crystal & space group & functional & colour CIELAB (L*) & colour CIELAB (a*) & colour CIELAB (b*) & colour CIELAB (C*) \\
\hline
K3Na2AlF9 & P-3m1 & r2SCAN & 11 & -1 & -5 & 5 \\
La2Mg4RhAg & Amm2 & r2SCAN & 82 & -1 & 3 & 4 \\
Ca$_{3}$AlSi$_{3}$ & C2/m, no. 12 & r2SCAN & 73 & -1 & -2 & 2 \\
U$_{2}$SbO$_{2}$ & I4/mmm, no. 139 & r2SCAN & 63 & 3 & 2 & 4 \\
Ba2Ag2Au15 & R-3m & r2SCAN & 84 & 4 & 19 & 20 \\
Zr4Ru3Zn & Pmmm & r2SCAN & 78 & 2 & 5 & 5 \\
Zn7Al2 & P-31m & r2SCAN & 92 & 6 & 3 & 6 \\
MnNi9Ga2 & P4/mmm & r2SCAN & 84 & 1 & 4 & 4 \\
Y$_{6}$AgSe$_{5}$ & C2/m, no. 12 & r2SCAN & 75 & 2 & 24 & 24 \\
La$_{4}$CuIn & C2/c, no. 15 & r2SCAN & 85 & -1 & 2 & 3 \\
Mg$_{2}$Ta$_{2}$FeCoIr$_{2}$ & P$\bar{4}$m2, no. 115 & r2SCAN & 75 & 0.00 & -2 & 2 \\
Sc$_{4}$Pt$_{5}$Ag & P4/mmm, no. 123 & r2SCAN & 72 & 1 & 5 & 5 \\